GGA-PBE gives the (111) surface of antifluorite Mg2Ge (space group Fm-3m) (11.0 Å film) (remark: doubtful: it includes the strain energy of another functional's geometry) an E_surf of 0.57 J/m^2.